SCAN+rVV10 gives tetragonal CsRbWO4 (#82) (on the lattice of CsRbOsO4) a theoretical minimum vertical band gap of 4.915 eV.